1. Al8P4As3Sb [P3m1], -2.25% uniaxial deformation along [11-20]: PBEsol strain energy 4.011 meV atom⁻¹, axial stress under uniaxial loading (tensile positive) -2.546 GPa
2. Zn3STe2 [Imm2]: PET-MAD-S 1.6 (machine-learned potential) B0 54 GPa
3. Ca5Ga [P4/mmm]: MACE-MPA-0 (machine-learned potential) E_f -0.16 eV per atom
4. Mg2ZnO3 [I4/mmm]: r2SCAN volume per atom 9.4 A^3/atom